Crystal, Space group, System, Method, Remark, Result
cubic indium phosphide (InP), F-43m, "substitutional Sb solute on the P site at a coherent (111) twin boundary, ortho-twin, in the 0 charge state", HSE06 on r2SCAN geometries (VASP), not checked against measurements, segregation energy at the site closest to the fault plane (negative = bound) -0.002 eV
hexagonal aluminum nitride (AlN), P63mc, "interstitial Li atom at the (11-20) PSF, R = 1/2[1-101], q = +1", PBEsol on r2SCAN geometries, not checked against measurements, "E_seg at the most favorable fault site, negative for attraction to the fault -1.110 eV"
cubic aluminum (Al), Fm-3m, Se replacing Al at the peak of the γ-surface path for a 1/6[11-2] displacement on (111), PBEsol on r2SCAN geometries, not checked against measurements, segregation energy at the site closest to the fault plane (negative = bound) -0.178 eV
N in place of one Ta atom 0.6 Å below the N-terminated ε-TaN(10-11) surface, -, N relaxes off the site, RPBE on rescaled rev-vdW-DF2 geometries, "the same calculation in rev-vdW-DF2 missed its lab check on pure metals; metastable, as the impurity lies over 1 eV lower away from the site; reference state: metastable, as a structure with a displaced host atom lies over 1 eV lower", "impurity segregation energy, E(this site) − E(same site type 3.7 Å deep) -3.88 eV"